DFT results

When Li on Ga's site next to interstitial Li in beta-Ga2O3 (C2/m) (charge 0, spin 1/2, on the Ga site with 4 O at a mean 1.84 Å, about C1 symmetry, nucleus: Ga with 4 O at 1.82 to 1.87 Å, 3.26 Å from the atom with the most spin) is calculated with r²SCAN on HSE06 geometries (remark: a lower, rearranged state exists; the sign means little, as η is near 1), the ⁶⁹Ga quadrupole coupling constant is 15.7 MHz.